First-principles data

## WZn3Zr4 (space group P4/mmm), (110) facet, 4.7 Å film
DFT-PBEsol results
work function: 4.10 eV

## CaGa2Ni2, (100) surface slab, about 8 Å thick, with Sr for the outermost Ca
DFT-PBEsol results
work function: 3.63 eV

## AlHf2Ni4Zn (space group P-3m1), (10-10) facet, 10.5 Å film
DFT (r2SCAN) results
work function: 3.83 eV

## ZrTiMoPd (space group F-43m), (110) surface, 4.5 Å film
r²SCAN+SOC results
work function: 4.00 eV

## Ta (space group Im-3m), (001) facet, 14.8 Å film
r²SCAN+SOC results
work function: 3.77 eV
lab value: work function 4.15 eV (single crystal, (001) face)

## Pt6Ag5 (space group C2/m), (100) surface, 22.1 Å film
DFT-PBEsol results
work function: 5.35 eV

## ErPd2Sn, (110) film, about 9 Å thick
DFT-PBEsol results
work function: 3.24 eV

## Ga2PtZr2 (space group P4/mbm), (100) facet, 16.2 Å film
DFT (r2SCAN) results
work function: 3.64 eV

## ordered Hf1.5Zr0.5CN (space group R3m), (11-20) facet, 8.1 Å film
HLE17 results
work function: 3.59 eV

## BiGaSn (space group I4mm), (110) facet, 12.2 Å film
hybrid DFT (HSE06) results
work function: 4.04 eV

## S6Se2Sn3Ta, 2D sheet
DFT (r2SCAN) results
remark: doubtful
work function: 5.47 eV

## AlAuScZn, (110) surface slab, about 9 Å thick, with Hg for the outermost Zn
hybrid DFT (HSE06) results
work function: 4.20 eV

## Ba2In4IrPd (space group Amm2), (010) facet, 9.0 Å film
hybrid DFT (HSE06) results
work function: 3.25 eV

## SrMgAu5 (space group I-4m2), (100) surface, 10.7 Å film
mBEEF results
work function: 4.52 eV

## CaPt2Y (space group P4/mmm), (110) facet, 12.2 Å film
hybrid DFT (HSE06) results
work function: 3.10 eV

## TiCo2P2 (space group P-3m1), (11-20) surface, 7.2 Å film
DFT-PBEsol results
work function: 4.65 eV

## ScRh6Ga5 (space group Cmmm), (010) surface, 19.2 Å film
hybrid DFT (HSE06) results
work function: 4.91 eV

## ordered Hf0.8Zr0.2S1.6Te0.4, chlorine on the sulfur site (site 2 of 4) in a sheet, 1 in 24
DFT-PBEsol results
work function: 5.03 eV

## Ti2O3, (11-20) film, about 8 Å thick, with S for the outermost O
DFT (r2SCAN) results
work function: 5.08 eV

## Cu4Si2Y3 (space group C2/m), (110) facet, 7.6 Å film
DFT (r2SCAN) results
work function: 3.92 eV

## AgCo3Nb2 (space group Ama2), (010) facet, 4.1 Å film
DFT-PBEsol results
work function: 4.19 eV

## Ag2Al2Ga4Mg3 (space group P-3m1), (0001) facet, 12.2 Å film
DFT-PBEsol results
work function: 4.16 eV

## Au3PdSn6 (space group P3m1), (11-20) facet, 6.8 Å film
DFT-PBEsol results
work function: 4.40 eV

## AsPdRu (space group F-43m), (110) facet, 6.1 Å film
hybrid DFT (HSE06) results
work function: 4.92 eV